| crystal | space group | system | theory | remark | highest zone-center phonon frequency [cm⁻¹] |
|---|---|---|---|---|---|
| ordered W0.5Mo0.5N | Pmm2, orthorhombic | +0.75% uniaxial strain along [010] | SevenNet-l3i5 (machine-learned potential) | without LO-TO splitting | 522 |